First-principles data

Ge DB (Ge_2Si back-bonded) near SiO2/relaxed Si0.25Ge0.75(001), 0.5 Å into the Si0.25Ge0.75 from interface 2, total charge 0, reaction: Ge• + HF → Ge-F + H; HISS (remark: one path at one site in one model; a route with other bond changes is lower; not checked against measurements); apparent reaction barrier measured from the isolated neutral dangling bond and gaseous HF 1.96 eV